First-principles data

- Tl3Ho2BiTe6 (space group #12): r²SCAN+rVV10 electron effective mass m* 0.23 m_e
- Sc4AuCSb (space group #63): DFT-r2SCAN free-carrier plasma energy without interband screening 1.54 eV, lowest unscreened intraband plasma energy over electric-field directions 1.49 eV, lowest-energy plasmon 13.94 eV, αs (opaque sample) 54 %, visible transmittance T_vis at a film thickness of 10 nm 30 %, width of the hyperbolic region 0.00 eV